{"compound": "As-doped 2H-WSe₂ (P63/mmc, 6.25% of Se sites substituted, 2.0×10²¹ cm⁻³)", "system": "bulk layered solid, periodic dopant array in the neutral charge state, lattice constrained to that of the undoped solid (r2SCAN+rVV10)", "method": "r2SCAN on r2SCAN+rVV10 geometries", "remark": "not checked against measurements", "SOC-induced change in E_VBM − EF (undoped host, rigid-band approximation, same hole concentration) [eV]": -0.028}
{"compound": "boron-doped diamond (Fd-3m, 1.56% of C sites substituted, 2.8×10²¹ cm⁻³)", "system": "periodic charge-neutral doping, pristine r2SCAN lattice constants", "method": "DFT (r2SCAN)", "remark": "not checked against measurements", "SOC-induced change in E_VBM − EF (undoped host, rigid-band approximation, same hole concentration) [eV]": 0.004}
{"compound": "Nb-doped 2H-MoSe₂ (P63/mmc) with 3.12% of Mo sites substituted (5.0×10²⁰ cm⁻³)", "system": "bulk layered solid, periodic dopant array in the neutral charge state, lattice constrained to that of the undoped solid (r2SCAN+rVV10)", "method": "r2SCAN on r2SCAN+rVV10 geometries", "remark": "not checked against measurements", "SOC-induced change in E_VBM − EF (undoped host, rigid-band approximation, same hole concentration) [eV]": 0.002}
{"compound": "zinc-blende SiC (3C, F-43m) containing 4.5×10²⁰ As atoms/cm³ in place of 0.926% of the Si atoms", "system": "periodic charge-neutral doping, pristine r2SCAN lattice constants", "method": "DFT (r2SCAN)", "remark": "not checked against measurements", "(EF − E_CBM)_SOC − (EF − E_CBM)_noSOC for the rigid-band pristine host with the same number of electrons [eV]": -0.001}
{"compound": "Zn-site-doped ZnO (P63mc, [Sb]/([Sb]+[Zn]) = 6.25%, N_Sb = 2.6×10²¹ cm⁻³)", "system": "periodic array of neutral dopants, at the undoped r2SCAN lattice, site symmetry 1", "method": "DFT (r2SCAN)", "remark": "not checked against measurements; another form is close in energy, and other methods may prefer it", "(EF − E_CBM)_SOC − (EF − E_CBM)_noSOC for the rigid-band pristine host with the same number of electrons [eV]": 0.000}
{"compound": "SnO₂:F (P42/mnm, 3.12% of the O sublattice, [F] = 1.7×10²¹ cm⁻³)", "system": "periodic charge-neutral doping, pristine r2SCAN lattice constants", "method": "DFT (r2SCAN)", "remark": "not checked against measurements", "(EF − E_CBM)_SOC − (EF − E_CBM)_noSOC for the rigid-band pristine host with the same number of electrons [eV]": -0.001}
{"compound": "Si (Fd-3m) substitutionally doped with 1.5×10²¹ cm⁻³ Te (3.12 at.%)", "system": "periodic charge-neutral doping, pristine r2SCAN lattice constants", "method": "DFT (r2SCAN)", "remark": "not checked against measurements", "(EF − E_CBM)_SOC − (EF − E_CBM)_noSOC for the rigid-band pristine host with the same number of electrons [eV]": 0.000}
{"compound": "Ta-doped 2H-MoSe₂ (P63/mmc) with 3.12% of Mo sites substituted (5.0×10²⁰ cm⁻³)", "system": "bulk layered solid, periodic dopant array in the neutral charge state, lattice constrained to that of the undoped solid (r2SCAN+rVV10)", "method": "r2SCAN on r2SCAN+rVV10 geometries", "remark": "not checked against measurements", "SOC-induced change in E_VBM − EF (undoped host, rigid-band approximation, same hole concentration) [eV]": 0.002}
{"compound": "Bi-doped Si (Fd-3m, 7.7×10²⁰ cm⁻³, 1.56 at.% substitutional Bi)", "system": "periodic charge-neutral doping, pristine r2SCAN lattice constants", "method": "DFT (r2SCAN)", "remark": "not checked against measurements", "(EF − E_CBM)_SOC − (EF − E_CBM)_noSOC for the rigid-band pristine host with the same number of electrons [eV]": 0.000}
{"compound": "Zn-site-doped ZnO (P63mc, [B]/([B]+[Zn]) = 6.25%, N_B = 2.6×10²¹ cm⁻³)", "system": "periodic charge-neutral doping, pristine r2SCAN lattice constants", "method": "DFT (r2SCAN)", "remark": "not checked against measurements", "(EF − E_CBM)_SOC − (EF − E_CBM)_noSOC for the rigid-band pristine host with the same number of electrons [eV]": 0.000}
{"compound": "Si₃Ge:Te (P-4m2, [Te] = 7.5×10²⁰ cm⁻³, 6.25% of Ge sites)", "system": "chemically ordered alloy, periodic neutral impurities, r2SCAN lattice of the undoped host", "method": "DFT (r2SCAN)", "remark": "not checked against measurements", "(EF − E_CBM)_SOC − (EF − E_CBM)_noSOC for the rigid-band pristine host with the same number of electrons [eV]": 0.000}
{"compound": "2H-WS2 (P63/mmc) with Ta on 2% of the W sites (3.7×10²⁰ cm⁻³)", "system": "bulk layered crystal, periodic array of neutral dopants, at the undoped r2SCAN+rVV10 lattice", "method": "r2SCAN on r2SCAN+rVV10 geometries", "remark": "not checked against measurements", "SOC-induced change in E_VBM − EF (undoped host, rigid-band approximation, same hole concentration) [eV]": -0.001}
{"compound": "P-doped 2H-MoS₂ (P63/mmc) with 2.08% of S sites substituted (7.7×10²⁰ cm⁻³)", "system": "bulk layered solid, periodic dopant array in the neutral charge state, lattice constrained to that of the undoped solid (r2SCAN+rVV10)", "method": "r2SCAN on r2SCAN+rVV10 geometries", "remark": "not checked against measurements", "SOC-induced change in E_VBM − EF (undoped host, rigid-band approximation, same hole concentration) [eV]": 0.000}
{"compound": "F-43m phase of SiGe with Tl-for-Si substitution at 6.25% of the Si positions (doping level 1.5×10²¹ cm⁻³)", "system": "chemically ordered alloy, periodic neutral impurities, r2SCAN lattice of the undoped host", "method": "DFT (r2SCAN)", "remark": "not checked against measurements", "SOC-induced change in E_VBM − EF (undoped host, rigid-band approximation, same hole concentration) [eV]": 0.056}
{"compound": "In2O3 (Ia-3) with Sn on 3.12% of the In sites (9.5×10²⁰ cm⁻³)", "system": "periodic array of neutral dopants, site beside 6 O, at the undoped r2SCAN lattice, site symmetry -3", "method": "DFT (r2SCAN)", "remark": "not checked against measurements; another form is close in energy, and other methods may prefer it", "(EF − E_CBM)_SOC − (EF − E_CBM)_noSOC for the rigid-band pristine host with the same number of electrons [eV]": -0.001}
{"compound": "Si₃Ge in the P-4m2 structure with 4.17% As occupancy of the Si sublattice (1.5×10²¹ cm⁻³)", "system": "ordered alloy, periodic array of neutral dopants, site beside 2 Si and 2 Ge, at the undoped r2SCAN lattice, site symmetry mm2", "method": "DFT (r2SCAN)", "remark": "not checked against measurements; another form is close in energy, and other methods may prefer it", "(EF − E_CBM)_SOC − (EF − E_CBM)_noSOC for the rigid-band pristine host with the same number of electrons [eV]": 0.000}
{"compound": "SiGe (F-43m) with Sb on 3.12% of the Si sites (7.3×10²⁰ cm⁻³)", "system": "ordered alloy, periodic array of neutral dopants, at the undoped r2SCAN lattice", "method": "DFT (r2SCAN)", "remark": "not checked against measurements", "(EF − E_CBM)_SOC − (EF − E_CBM)_noSOC for the rigid-band pristine host with the same number of electrons [eV]": 0.000}
{"compound": "zinc-blende SiC (3C, F-43m) containing 4.5×10²⁰ Sb atoms/cm³ in place of 0.926% of the C atoms", "system": "periodic charge-neutral doping, pristine r2SCAN lattice constants", "method": "DFT (r2SCAN)", "remark": "not checked against measurements", "(EF − E_CBM)_SOC − (EF − E_CBM)_noSOC for the rigid-band pristine host with the same number of electrons [eV]": -0.001}
{"compound": "bulk GaAs (F-43m) in which 3.12% of the arsenic sites are occupied by carbon (impurity density 6.9×10²⁰ cm⁻³)", "system": "periodic charge-neutral doping, pristine r2SCAN lattice constants", "method": "DFT (r2SCAN)", "remark": "not checked against measurements", "SOC-induced change in E_VBM − EF (undoped host, rigid-band approximation, same hole concentration) [eV]": 0.097}
{"compound": "Ge (Fd-3m) with Al on 0.781% of the Ge sites (3.4×10²⁰ cm⁻³)", "system": "periodic array of neutral dopants, at the undoped r2SCAN lattice, conduction band edge taken at L", "method": "DFT (r2SCAN)", "remark": "not checked against measurements", "SOC-induced change in E_VBM − EF (undoped host, rigid-band approximation, same hole concentration) [eV]": 0.088}
{"compound": "GaAs (F-43m) with S on 3.7% of the As sites (8.1×10²⁰ cm⁻³)", "system": "periodic array of neutral dopants, at the undoped r2SCAN lattice", "method": "DFT (r2SCAN)", "remark": "not checked against measurements", "(EF − E_CBM)_SOC − (EF − E_CBM)_noSOC for the rigid-band pristine host with the same number of electrons [eV]": -0.001}